Relaxed structures from a DFT study of an O vacancy holding one H in amorphous In-Al-Zn oxide (In:Al:Zn = 3:1:2)

They can include metastable forms and reference structures, such as a clean host or a free molecule. Learned potentials proposed many of the starting structures, and made any amorphous part.

A periodic cell (Al11HIn33O87Zn22, charge -1), relaxed in HSE06:
154
Lattice="12.5392 0 0 0 12.5392 0 0 0 12.5392" pbc="T T T"
Zn 2.095 10.579 0.036
O 0.662 3.679 0.14
Zn 9.69 0.575 0.158
O 4.056 4.169 0.323
O 10.034 4.392 0.309
O 5.981 0.99 0.829
O 11.305 1.335 0.824
Zn 4.121 0.244 1.036
Zn 1.145 7.519 0.966
O 7.802 10.344 0.967
O 12.35 6.142 1.077
In 10.332 7.082 1.146
O 2.776 1.626 1.17
O 8.242 7.438 1.218
Zn 6.49 2.832 1.495
O 6.28 5.073 1.486
O 4.603 8.409 1.501
Zn 12.452 10.494 1.474
Zn 6.878 12.016 1.588
O 8.725 0.182 1.83
O 11.15 8.923 1.833
In 6.536 8.995 1.758
In 9.694 10.664 1.786
Al 9.851 3.908 1.959
O 1.766 10.405 2.123
In 0.446 4.398 2.158
O 8.453 2.889 2.308
In 4.313 4.759 2.291
Zn 2.982 8.875 2.456
O 11.314 3.32 2.728
O 9.698 5.573 2.662
O 11.446 11.626 2.701
In 11.682 1.228 2.812
In 7.578 6.027 2.761
O 2.344 4.088 2.946
O 1.459 7.607 2.912
Al 8.584 1.332 3.132
O 5.099 2.946 3.102
O 6.231 10.896 3.069
O 3.785 12.396 3.062
In 3.073 1.979 3.236
Zn 1.884 11.768 3.424
O 6.963 7.907 3.57
Zn 12.24 8.445 3.591
O 1.007 0.99 3.693
O 4.074 6.232 3.661
O 9.117 10.558 3.838
Al 4.739 11.184 3.917
O 9.984 1.007 4.15
O 7.184 1.086 4.14
O 3.966 9.555 4.113
O 0.102 5.303 4.183
Zn 10.787 5.903 4.248
Zn 5.073 7.714 4.318
O 7.374 4.789 4.393
In 2.115 6 4.404
O 10.588 7.796 4.499
Zn 10.673 11.477 4.511
In 8.696 8.715 4.735
In 6.444 2.973 4.801
Zn 7.48 11.704 4.803
O 0.374 9.679 4.898
O 3.16 1.834 5.352
In 2.342 9.494 5.528
O 2.139 11.654 5.503
O 5.126 11.613 5.591
In 0.582 0.661 5.811
O 11.754 2.238 5.779
O 2.498 7.468 5.764
O 7.526 9.985 5.888
In 12.425 4.167 6.033
O 1.997 4.406 5.974
Zn 8.51 4.872 5.955
O 5.009 3.847 6.141
O 10.491 5.194 6.103
O 8.421 7.1 6.096
O 5.527 7.757 6.23
O 11.504 11.89 6.175
In 9.827 1.467 6.287
Al 3.319 3.306 6.283
O 8.185 2.907 6.351
O 8.419 12.441 6.602
In 3.52 0.129 6.71
In 5.675 9.89 6.728
In 12.093 9.87 6.802
O 10.073 9.382 6.896
Al 6.938 7.122 7.032
In 10.372 7.204 6.982
Zn 3.672 7.304 7.234
O 12.314 7.737 7.25
O 3.72 9.555 7.169
O 6.996 5.403 7.46
O 1.472 0.947 7.671
O 5.113 0.908 7.715
Al 5.408 4.654 7.688
In 8.743 10.649 7.745
Zn 6.825 0.131 7.81
O 3.336 2.835 7.989
O 12.315 3.833 8.133
O 4.15 5.725 8.183
O 1.193 9.965 8.179
Zn 7.719 3.022 8.266
O 10.252 1.827 8.428
O 6.687 10.696 8.401
O 7.045 7.813 8.601
Al 2.99 9.715 8.764
Al 4.702 2.139 8.895
In 1.465 2.83 8.921
O 5.861 3.457 8.887
Al 10.764 3.454 8.933
O 9.867 6.882 8.965
O 2.61 7.907 9.005
O 3.122 11.577 8.966
In 0.525 7.963 9.148
O 7.633 1.261 9.155
O 9.093 4.121 9.208
Zn 8.086 6.112 9.215
In 1.046 12.093 9.242
O 9.595 11.656 9.41
Al 9.325 0.851 9.624
Zn 6.349 9.107 9.807
In 2.921 5.964 9.934
O 11.498 9.042 9.993
O 4.342 9.582 10.034
O 2.575 3.973 10.292
Al 10.169 7.959 10.318
O 0.828 6.295 10.373
O 4.693 1.336 10.461
In 4.623 11.677 10.495
O 1.389 1.581 10.634
O 11.299 3.592 10.597
H 11.124 0.785 10.685
In 11.423 11.056 10.688
O 8.755 8.851 10.776
O 7.567 5.72 11.065
O 6.651 11.758 11.091
O 4.434 6.48 11.22
In 6.701 1.284 11.279
O 8.936 1.614 11.252
In 8.802 3.879 11.328
Zn 8.141 10.551 11.527
In 12.046 5.279 11.62
O 10.59 6.864 11.64
In 12.166 1.973 11.672
Zn 7.769 7.513 11.846
O 6.28 8.747 11.778
In 5.724 5.033 11.922
In 4.24 8.433 11.936
O 6.878 3.248 12.002
In 2.615 2.903 12.082
O 0.298 11.014 12.24
O 9.954 11.218 12.228
O 2.209 8.561 12.393
O 3.811 11.326 12.363

A periodic cell (Al11In33O88Zn22), relaxed in r2SCAN:
154
Lattice="12.5392 0 0 0 12.5392 0 0 0 12.5392" pbc="T T T"
O 0.682 3.57 0.113
Zn 9.894 0.332 0.306
O 4.301 3.893 0.322
O 9.994 4.369 0.555
O 5.883 1.035 0.851
O 11.713 0.959 0.905
Zn 4.027 0.084 0.991
O 12.418 6.044 1.002
O 7.979 10.191 0.999
Zn 0.198 11.695 1.045
In 10.341 6.672 1.109
Zn 0.709 7.861 1.118
O 2.708 1.515 1.15
O 8.35 7.298 1.272
Zn 6.925 11.935 1.349
O 6.323 5.079 1.489
Zn 6.433 2.81 1.577
O 4.482 8.393 1.551
O 8.646 0.284 1.706
O 11.312 8.499 1.749
In 6.454 9.035 1.725
In 9.955 10.194 1.757
O 1.689 10.664 1.863
In 0.419 4.3 2.136
Al 9.724 3.841 2.182
In 4.338 4.771 2.264
Zn 2.831 9.084 2.297
O 8.289 2.89 2.511
O 11.513 11.538 2.577
O 11.272 3.216 2.701
O 2.366 4.075 2.848
O 6.036 10.882 2.764
O 9.65 5.488 2.884
In 7.536 6.067 2.869
In 11.603 1.181 3.006
O 1.401 7.81 3.001
Al 8.452 1.239 3.146
O 3.747 12.424 3.054
In 3.093 1.969 3.231
O 5.095 2.979 3.173
Zn 1.861 11.774 3.4
O 6.896 7.979 3.561
O 1.02 1.002 3.689
O 4.075 6.24 3.658
Zn 12.2 8.508 3.674
O 9.398 10.359 3.755
Al 4.709 11.176 3.845
O 9.859 1.024 4.142
O 0.114 5.279 4.104
O 3.828 9.6 4.072
O 7.085 1.053 4.234
Zn 4.972 7.828 4.248
Zn 10.849 5.968 4.291
In 2.097 6.058 4.309
Zn 11.044 11.114 4.421
O 7.351 4.882 4.544
O 10.673 7.82 4.694
In 8.641 8.811 4.796
In 6.492 3.013 4.859
O 0.116 9.874 5.029
Zn 7.205 11.998 5.296
O 3.105 1.862 5.395
In 2.168 9.51 5.486
O 5.12 11.607 5.541
O 2.133 11.664 5.52
O 11.817 2.304 5.68
In 0.715 0.777 5.838
O 2.309 7.487 5.766
O 7.376 10.123 5.898
In 12.481 4.208 6.033
O 2.042 4.478 5.953
Zn 8.659 4.932 5.957
O 11.434 12.164 6.005
O 8.439 7.158 6.068
O 5.06 3.913 6.159
O 10.617 5.328 6.199
O 5.432 7.795 6.199
In 9.941 1.333 6.252
Al 3.365 3.367 6.278
O 8.276 2.966 6.41
In 3.591 0.121 6.767
In 10.563 7.439 6.904
O 9.928 9.52 6.858
In 5.525 9.905 6.856
O 8.404 12.481 6.881
Al 6.943 7.295 6.963
In 11.842 10.346 7.07
Zn 3.566 7.261 7.159
O 3.507 9.577 7.21
O 5.263 1.149 7.523
O 6.984 5.651 7.607
O 12.382 8.356 7.572
O 1.601 0.916 7.738
Al 5.487 4.718 7.691
In 8.401 10.421 7.894
Zn 6.87 0.318 8.041
O 3.389 2.93 8.005
O 12.355 3.799 8.149
O 4.163 5.713 8.136
Zn 7.802 2.953 8.303
O 7.103 8.485 8.256
O 10.341 1.732 8.393
O 6.361 11.026 8.532
Al 4.779 2.208 8.836
O 9.84 6.981 8.818
O 12.139 11.478 8.791
O 3.432 11.62 8.828
In 1.508 2.797 8.88
Al 10.823 3.364 8.925
O 5.969 3.516 8.894
O 2.724 7.809 8.941
Zn 8.271 5.923 9.05
Al 3.193 9.611 8.974
O 9.186 4.106 9.164
Al 9.476 0.658 9.54
O 7.815 1.331 9.502
In 0.685 8.157 9.468
O 9.389 11.419 9.522
In 1.443 12.131 9.528
In 2.991 5.877 9.874
O 1.722 9.995 9.884
Zn 6.466 8.806 10.013
O 4.564 9.425 10.106
O 0.922 6.256 10.277
O 4.806 1.311 10.354
O 2.544 3.901 10.361
Al 10.115 7.776 10.351
In 4.935 11.572 10.39
O 1.256 1.493 10.537
O 11.505 8.805 10.456
O 11.256 3.596 10.643
In 11.275 10.856 10.593
O 8.679 8.717 10.767
O 7.569 5.784 10.914
O 10.234 1.05 11.08
In 9.049 4.241 11.326
O 4.446 6.357 11.269
In 6.653 1.345 11.399
O 6.814 11.78 11.421
O 10.41 6.428 11.488
In 12.29 5.227 11.558
Zn 8.293 10.493 11.576
In 12.112 1.933 11.707
O 0.453 11.575 11.657
In 5.847 4.933 11.896
O 7.254 3.238 11.986
Zn 7.791 7.422 11.996
In 4.153 8.293 12.02
O 6.252 8.583 11.962
Zn 2.024 10.418 12.025
In 2.673 2.825 12.122
O 3.75 11.339 12.123
O 10.151 10.976 12.331
O 2.069 8.508 12.445

A periodic cell (Al11HIn33O87Zn22, charge +1), relaxed in r2SCAN:
154
Lattice="12.5392 0 0 0 12.5392 0 0 0 12.5392" pbc="T T T"
O 0.659 3.557 0.129
Zn 9.778 0.46 0.262
O 4.244 3.916 0.41
O 10.07 4.267 0.396
O 11.661 0.895 0.831
O 5.966 0.92 0.871
Zn 4.135 0.088 1.03
O 7.988 10.237 1.013
Zn 0.098 11.622 0.985
O 2.738 1.458 1.131
O 12.386 6.08 1.06
Zn 0.739 7.866 1.139
In 10.369 6.882 1.202
O 8.357 7.394 1.355
O 6.271 5.216 1.485
Zn 6.98 11.918 1.509
Zn 6.413 2.754 1.552
O 4.503 8.391 1.688
In 6.522 8.983 1.735
O 11.341 8.677 1.785
In 9.921 10.397 1.82
O 8.774 0.159 1.855
O 1.665 10.647 1.881
Al 9.781 3.837 2.054
In 0.441 4.327 2.144
In 4.346 4.819 2.317
O 8.362 2.854 2.387
Zn 2.829 9.032 2.402
O 11.3 3.205 2.655
O 11.574 11.576 2.661
O 9.692 5.476 2.777
O 2.37 4.073 2.863
In 7.568 6.048 2.859
O 6.126 10.826 2.904
In 11.628 1.191 2.972
O 5.129 2.986 3.147
O 1.365 7.818 3.051
O 3.757 12.406 3.094
Al 8.513 1.272 3.178
In 3.092 1.997 3.172
Zn 1.838 11.821 3.369
O 6.921 7.947 3.597
Zn 12.146 8.577 3.686
O 1.015 1.021 3.761
O 4.031 6.238 3.752
O 9.36 10.413 3.833
Al 4.714 11.138 3.86
O 0.09 5.263 4.12
O 3.813 9.591 4.143
O 9.912 1.03 4.194
O 7.113 1.072 4.223
Zn 5.011 7.815 4.219
Zn 10.827 5.95 4.266
In 2.041 6.095 4.355
O 7.379 4.826 4.493
Zn 10.963 11.216 4.503
O 10.604 7.805 4.659
In 8.621 8.773 4.793
In 6.436 3.02 4.889
O 0.121 9.887 5.059
Zn 7.28 11.893 5.121
O 3.196 2.003 5.307
In 2.169 9.527 5.542
O 5.116 11.599 5.544
O 2.115 11.681 5.536
O 11.78 2.27 5.773
O 2.249 7.51 5.84
In 0.617 0.712 5.921
Zn 8.645 4.882 5.922
O 7.369 10.082 5.88
In 12.453 4.187 6.037
O 2.002 4.532 5.985
O 8.405 7.083 6.094
O 5.042 4.042 6.221
O 10.574 5.274 6.165
O 5.462 7.765 6.196
O 11.384 12.102 6.173
In 9.881 1.322 6.311
Al 3.357 3.465 6.277
O 8.202 2.961 6.412
In 3.608 0.287 6.473
O 8.359 12.434 6.787
In 10.427 7.34 6.926
O 9.889 9.461 6.941
In 5.539 9.889 6.853
Zn 3.66 7.256 7.039
Al 6.949 7.287 7.04
In 11.838 10.178 7.047
O 3.551 9.431 7.313
O 5.118 1.151 7.533
O 12.301 8.118 7.462
Zn 6.768 0.306 7.836
O 1.636 0.913 7.776
Al 5.369 4.799 7.82
O 6.897 5.693 7.775
In 8.372 10.47 7.903
O 3.357 2.991 7.991
O 12.319 3.776 8.148
Zn 7.669 3.002 8.276
O 4.059 5.875 8.258
O 7.111 8.548 8.259
O 10.278 1.679 8.465
O 6.264 11.07 8.484
O 0.109 10.828 8.845
Al 4.699 2.197 8.889
In 1.512 2.903 8.919
Al 10.793 3.313 8.928
O 9.815 6.917 8.906
O 5.853 3.539 8.963
Al 3.325 9.483 9.062
O 9.141 4.011 9.205
Zn 8.27 5.812 9.179
O 7.607 1.31 9.29
In 0.36 7.939 9.401
O 2.389 8.062 9.386
O 3.126 11.205 9.369
O 9.455 11.516 9.504
Al 9.271 0.749 9.627
In 1.405 12.26 9.609
In 2.84 5.972 10.005
Zn 6.585 8.706 10.112
O 4.698 9.265 10.15
O 4.769 1.196 10.35
O 0.716 6.103 10.289
O 2.645 3.939 10.369
Al 10.022 7.812 10.397
O 11.391 8.878 10.416
In 4.971 11.471 10.448
H 11.49 0.484 10.501
O 1.436 1.569 10.601
O 11.271 3.451 10.622
In 11.327 10.948 10.551
O 8.568 8.712 10.788
O 7.598 5.616 11.018
O 9.182 1.49 11.29
O 4.364 6.366 11.324
O 6.879 11.712 11.293
In 6.699 1.249 11.36
In 8.891 3.748 11.368
O 10.394 6.618 11.64
Zn 8.344 10.493 11.62
O 0.67 11.382 11.618
In 12.184 1.885 11.68
In 12.021 5.163 11.667
In 5.758 4.941 11.919
In 2.668 2.855 12.146
O 6.983 3.174 12.092
Zn 7.824 7.234 12.067
In 4.196 8.283 12.138
O 6.288 8.418 12.112
O 10.198 11.106 12.32
O 4.004 11.158 12.321
Zn 2.214 10.492 12.429
O 2.112 8.529 12.501

A periodic cell (Al11HIn33O87Zn22, charge +1), relaxed in HSE06:
154
Lattice="12.5392 0 0 0 12.5392 0 0 0 12.5392" pbc="T T T"
O 2.146 8.529 0.026
O 0.656 3.55 0.13
Zn 9.794 0.435 0.267
O 4.207 3.985 0.401
O 10.03 4.3 0.415
O 11.681 0.888 0.815
O 5.973 0.917 0.861
Zn 4.136 0.102 1.031
O 8 10.228 1.011
Zn 0.071 11.598 0.973
O 2.763 1.493 1.124
O 12.391 6.051 1.054
In 10.375 6.838 1.187
Zn 0.73 7.843 1.158
O 8.383 7.37 1.353
O 6.265 5.217 1.505
Zn 6.998 11.921 1.517
Zn 6.43 2.738 1.556
O 4.523 8.389 1.69
In 6.525 8.992 1.735
O 11.333 8.638 1.786
In 9.939 10.324 1.795
O 8.76 0.196 1.853
O 1.638 10.664 1.877
Al 9.791 3.849 2.07
In 0.446 4.321 2.148
In 4.339 4.808 2.326
O 8.38 2.869 2.418
Zn 2.82 9.022 2.379
O 11.309 3.188 2.637
O 11.521 11.567 2.662
O 2.365 4.045 2.848
O 9.713 5.479 2.802
In 7.583 6.045 2.849
In 11.648 1.182 2.932
O 6.091 10.827 2.864
O 5.136 2.987 3.136
O 1.359 7.814 3.057
O 3.74 12.41 3.1
Al 8.522 1.283 3.186
In 3.09 1.997 3.164
Zn 1.824 11.803 3.394
O 6.929 7.937 3.58
O 4.004 6.227 3.741
Zn 12.154 8.647 3.71
O 0.995 1.01 3.777
O 9.282 10.376 3.77
Al 4.7 11.13 3.841
O 0.106 5.247 4.124
O 3.805 9.59 4.129
O 9.93 0.979 4.196
O 7.131 1.109 4.24
Zn 5.012 7.795 4.203
Zn 10.867 5.993 4.273
In 2.029 6.112 4.372
O 7.393 4.832 4.486
Zn 10.664 11.449 4.477
O 10.605 7.838 4.675
In 8.61 8.766 4.801
In 6.437 3.047 4.872
O 0.224 9.871 5.097
Zn 7.227 11.927 5.159
O 3.226 2.025 5.282
O 5.125 11.585 5.522
In 2.219 9.521 5.566
O 2.135 11.696 5.552
O 11.767 2.266 5.805
O 2.29 7.504 5.85
In 0.586 0.682 5.925
Zn 8.669 4.885 5.911
O 7.38 10.091 5.885
O 1.988 4.519 5.992
In 12.447 4.177 6.052
O 8.408 7.084 6.099
O 5.045 4.042 6.213
O 10.595 5.294 6.161
O 5.481 7.767 6.189
O 11.35 12.099 6.15
In 9.87 1.36 6.343
Al 3.357 3.471 6.274
In 3.625 0.31 6.417
O 8.236 2.971 6.416
O 8.356 12.454 6.786
In 10.417 7.35 6.934
O 9.889 9.469 6.944
In 5.562 9.882 6.858
Zn 3.696 7.248 7.046
Al 6.955 7.283 7.046
In 11.841 10.17 6.983
O 3.585 9.432 7.33
O 5.118 1.125 7.514
O 12.283 8.112 7.461
O 1.615 0.925 7.756
Al 5.375 4.787 7.816
O 6.896 5.692 7.785
Zn 6.768 0.294 7.887
In 8.385 10.485 7.891
O 3.364 2.978 7.983
O 12.319 3.767 8.17
Zn 7.694 3.004 8.285
O 4.064 5.853 8.262
O 7.11 8.541 8.259
O 10.275 1.687 8.487
O 6.287 11.047 8.479
O 0.05 10.884 8.791
Al 4.71 2.179 8.862
In 1.52 2.881 8.906
O 5.862 3.516 8.933
O 9.808 6.915 8.906
Al 10.799 3.311 8.962
Al 3.331 9.478 9.074
O 9.149 4.008 9.244
Zn 8.267 5.808 9.202
O 7.622 1.314 9.301
In 0.365 7.908 9.373
O 2.388 8.061 9.386
O 3.103 11.188 9.395
O 9.445 11.52 9.512
In 1.386 12.252 9.571
Al 9.281 0.752 9.654
In 2.856 5.957 10.004
Zn 6.582 8.718 10.108
O 4.692 9.275 10.174
O 4.796 1.178 10.32
O 0.742 6.105 10.296
O 2.622 3.93 10.363
Al 10.037 7.809 10.391
O 11.411 8.869 10.381
H 11.449 0.498 10.51
In 11.323 10.931 10.525
In 4.945 11.472 10.474
O 1.426 1.551 10.575
O 11.274 3.45 10.653
O 8.583 8.705 10.791
O 7.596 5.614 11.043
O 9.162 1.49 11.314
O 4.38 6.371 11.306
O 6.864 11.709 11.279
In 6.699 1.244 11.357
In 8.877 3.741 11.393
O 10.436 6.621 11.629
Zn 8.341 10.496 11.617
O 0.65 11.364 11.588
In 12.201 1.872 11.667
In 12.047 5.161 11.655
In 5.765 4.959 11.952
O 6.963 3.172 12.089
Zn 7.837 7.253 12.067
O 6.293 8.422 12.115
In 2.658 2.89 12.156
In 4.208 8.264 12.152
O 10.214 11.086 12.316
O 3.98 11.18 12.324
Zn 2.197 10.492 12.424

A periodic cell (Al11HIn33O87Zn22, charge +1), relaxed in r2SCAN:
154
Lattice="12.5392 0 0 0 12.5392 0 0 0 12.5392" pbc="T T T"
O 4.01 11.234 0.001
O 10.811 11.155 0.008
O 0.763 3.657 0.072
O 4.024 4.303 0.244
Zn 9.936 0.479 0.258
O 9.926 4.508 0.481
Zn 2.448 10.388 0.519
O 8.016 10.402 0.782
O 6.093 0.988 0.865
O 11.775 1.04 0.885
O 12.427 6.101 1.016
Zn 4.27 0.234 1.149
O 2.878 1.589 1.121
In 10.319 6.803 1.08
Zn 0.823 7.848 1.065
Zn 12.404 11.703 1.102
O 8.258 7.485 1.209
O 4.71 8.377 1.382
Zn 6.491 2.88 1.524
O 6.253 5.095 1.526
Zn 7.086 12.009 1.585
O 11.311 8.593 1.731
In 6.647 9.054 1.696
In 9.948 10.301 1.741
O 8.84 0.271 1.809
O 1.265 10.741 1.868
Al 9.767 3.955 2.108
In 0.481 4.386 2.103
In 4.254 4.77 2.26
O 8.368 2.954 2.446
O 11.298 3.301 2.637
Zn 3.276 8.232 2.621
O 6.1 10.835 2.744
O 9.645 5.601 2.821
In 7.535 6.085 2.786
O 11.394 11.696 2.808
O 1.475 7.643 2.944
In 11.623 1.294 3.026
O 2.344 4.082 2.99
O 3.647 12.288 3.042
Al 8.517 1.338 3.138
O 5.054 2.955 3.054
In 3.019 1.912 3.218
O 3.993 6.409 3.535
Zn 12.226 8.602 3.522
Zn 1.69 11.648 3.493
O 6.899 7.956 3.578
O 9.145 10.394 3.638
O 1.016 1.022 3.736
Al 4.726 11.103 3.764
O 7.064 1.115 4.085
O 9.853 1.036 4.228
O 0.076 5.295 4.157
O 3.974 9.506 4.161
Zn 10.845 6.067 4.276
In 2.053 6.022 4.447
O 7.23 4.917 4.456
Zn 5.129 7.684 4.46
Zn 10.43 11.531 4.488
O 10.612 7.93 4.6
In 6.402 3.037 4.748
In 8.625 8.735 4.71
O 0.488 9.797 4.761
Zn 7.247 12.097 5.214
O 3.263 1.798 5.34
O 5.242 11.688 5.395
O 2.115 11.72 5.515
O 11.732 2.25 5.686
In 2.35 9.549 5.715
O 2.628 7.499 5.782
O 7.529 10.154 5.796
In 0.541 0.634 5.851
Zn 8.473 4.867 5.937
In 12.361 4.19 6.021
O 1.972 4.402 6.004
O 4.971 3.862 6.112
O 10.421 5.196 6.06
O 8.338 7.173 6.108
O 11.389 11.894 6.122
In 9.814 1.518 6.336
O 8.133 2.923 6.33
Al 3.303 3.286 6.26
O 5.477 7.818 6.39
In 3.678 0.069 6.561
In 12.037 9.857 6.609
O 8.388 0.03 6.738
In 5.672 9.95 6.657
In 10.316 7.205 6.944
O 12.313 7.625 7.003
Al 6.917 7.086 7.122
O 10.086 9.371 7.061
Zn 3.668 7.13 7.275
O 3.751 10.262 7.288
O 6.989 5.352 7.465
In 8.725 10.727 7.633
Al 5.44 4.542 7.689
O 1.219 1.022 7.77
O 1.269 9.77 7.784
O 3.312 2.698 7.928
O 12.248 3.924 8.14
O 4.184 5.603 8.226
O 4.839 0.455 8.264
Zn 7.73 2.874 8.252
O 10.239 1.878 8.445
O 6.744 10.482 8.393
O 7.089 7.676 8.727
O 5.834 3.257 8.811
In 0.616 7.861 8.846
Al 2.878 9.801 8.81
Zn 6.677 12.362 8.781
In 1.429 2.921 8.856
O 9.888 6.807 8.929
O 2.745 7.942 8.905
Al 4.556 2.071 9.017
Al 10.716 3.515 8.953
H 12.057 11.071 9.001
O 9.022 4.105 9.239
Zn 8.123 5.986 9.234
O 7.736 1.29 9.373
In 0.674 12.407 9.402
O 9.269 11.604 9.533
Zn 6.12 8.977 9.634
O 2.402 11.296 9.746
Al 9.552 0.849 9.79
In 3.015 5.949 9.979
O 11.698 8.832 10.014
O 4.338 9.688 10.002
O 2.64 3.932 10.232
O 0.932 6.248 10.159
Al 10.294 7.811 10.29
O 11.315 0.467 10.49
In 10.83 10.663 10.537
O 1.355 1.573 10.569
In 4.273 11.827 10.579
O 4.476 1.509 10.714
O 11.224 3.632 10.657
O 6.436 11.863 10.827
O 9.12 9.003 10.9
O 7.648 5.783 11.137
O 4.568 6.614 11.135
In 6.746 1.343 11.378
O 9.102 1.588 11.449
In 8.876 3.902 11.394
Zn 7.664 10.412 11.38
In 12.274 5.302 11.547
O 10.633 6.674 11.564
O 6.401 8.849 11.646
In 12.181 2.05 11.693
Zn 7.89 7.594 11.793
In 4.25 8.534 11.883
In 2.809 2.794 11.984
O 6.914 3.305 12.038
In 5.785 5.134 11.965
O 2.164 8.594 12.44

A periodic cell (Al11HIn33O87Zn22, charge +1), relaxed in HSE06:
154
Lattice="12.5392 0 0 0 12.5392 0 0 0 12.5392" pbc="T T T"
O 10.789 11.157 0.006
O 3.992 11.266 0.014
O 0.745 3.668 0.079
Zn 9.918 0.489 0.259
O 4.028 4.291 0.259
O 9.921 4.495 0.456
Zn 2.451 10.377 0.519
O 6.095 0.984 0.848
O 8.013 10.38 0.812
O 11.755 1.06 0.875
O 12.415 6.096 1.01
O 2.879 1.626 1.135
In 10.317 6.818 1.078
Zn 0.834 7.825 1.064
Zn 12.381 11.717 1.092
Zn 4.259 0.264 1.153
O 8.254 7.47 1.211
O 4.726 8.382 1.377
Zn 6.492 2.869 1.518
O 6.247 5.096 1.527
Zn 7.081 12.009 1.592
O 11.293 8.597 1.741
In 6.651 9.043 1.725
O 8.829 0.273 1.817
In 9.95 10.308 1.753
O 1.272 10.801 1.849
Al 9.778 3.954 2.083
In 0.475 4.402 2.106
In 4.255 4.761 2.265
O 8.382 2.956 2.422
O 11.307 3.305 2.623
Zn 3.287 8.217 2.626
O 6.096 10.828 2.744
O 9.655 5.597 2.797
In 7.546 6.068 2.773
O 11.381 11.715 2.798
O 1.478 7.625 2.934
In 11.632 1.301 3.013
O 2.336 4.09 2.976
Al 8.53 1.354 3.136
O 5.053 2.962 3.062
O 3.657 12.306 3.055
In 3.008 1.933 3.224
O 3.991 6.397 3.532
Zn 12.225 8.584 3.532
Zn 1.703 11.676 3.487
O 6.92 7.934 3.581
O 9.169 10.374 3.65
O 1.008 1.036 3.757
Al 4.72 11.093 3.752
O 7.083 1.141 4.09
O 3.964 9.503 4.146
O 9.873 1.064 4.217
O 0.08 5.29 4.17
Zn 10.833 6.042 4.285
O 7.253 4.903 4.439
In 2.051 6.021 4.449
Zn 5.142 7.662 4.46
Zn 10.435 11.551 4.489
O 10.609 7.907 4.607
In 6.402 3.048 4.748
In 8.64 8.727 4.723
O 0.504 9.767 4.776
Zn 7.256 12.091 5.194
O 3.269 1.811 5.335
O 5.257 11.665 5.375
O 2.122 11.728 5.526
O 11.733 2.252 5.713
In 2.358 9.546 5.717
O 2.631 7.497 5.772
O 7.533 10.141 5.791
In 0.534 0.63 5.872
Zn 8.47 4.871 5.949
In 12.363 4.186 6.034
O 1.97 4.398 5.994
O 4.969 3.856 6.111
O 10.428 5.202 6.076
O 8.343 7.173 6.124
O 11.429 11.865 6.112
In 9.81 1.55 6.326
O 8.134 2.928 6.336
Al 3.299 3.289 6.267
O 5.485 7.816 6.384
In 3.713 0.073 6.498
In 12.048 9.84 6.607
In 5.687 9.941 6.65
O 8.448 0.013 6.675
In 10.317 7.21 6.961
O 10.092 9.378 7.046
Al 6.916 7.082 7.125
O 12.301 7.637 7.05
Zn 3.666 7.144 7.278
O 3.768 10.223 7.273
O 6.977 5.35 7.46
In 8.741 10.739 7.612
Al 5.43 4.542 7.686
O 1.163 1.047 7.794
O 1.274 9.773 7.788
O 3.298 2.702 7.934
O 12.251 3.922 8.148
O 4.87 0.474 8.169
O 4.168 5.596 8.218
Zn 7.732 2.875 8.263
O 10.219 1.893 8.438
O 6.765 10.476 8.372
O 7.057 7.659 8.729
O 5.829 3.254 8.796
Al 2.886 9.806 8.8
Zn 6.657 12.344 8.794
In 1.424 2.914 8.872
O 9.869 6.828 8.938
In 0.616 7.885 8.875
O 2.738 7.944 8.906
Al 4.568 2.047 8.976
Al 10.717 3.514 8.961
H 12.117 11.048 9.082
Zn 8.113 5.992 9.245
O 9.025 4.106 9.259
O 7.729 1.272 9.364
In 0.69 12.419 9.422
O 9.301 11.61 9.495
Zn 6.122 8.99 9.629
O 2.432 11.318 9.718
Al 9.55 0.852 9.781
In 3.003 5.942 9.965
O 11.685 8.843 10.028
O 4.329 9.681 10.017
O 2.604 3.94 10.249
O 0.933 6.273 10.184
Al 10.286 7.822 10.299
O 11.308 0.487 10.488
In 10.822 10.676 10.541
O 1.347 1.579 10.593
In 4.273 11.807 10.604
O 4.508 1.464 10.659
O 11.242 3.64 10.653
O 6.436 11.849 10.827
O 9.112 9.007 10.907
O 7.627 5.772 11.145
O 4.537 6.579 11.15
In 6.727 1.339 11.358
O 9.084 1.587 11.437
In 8.85 3.893 11.395
Zn 7.65 10.394 11.417
In 12.262 5.31 11.542
O 10.632 6.687 11.572
O 6.391 8.834 11.632
In 12.166 2.06 11.689
Zn 7.884 7.586 11.8
In 4.259 8.498 11.882
In 2.762 2.836 12.01
O 6.897 3.296 12.023
In 5.775 5.121 11.973
O 2.19 8.583 12.46
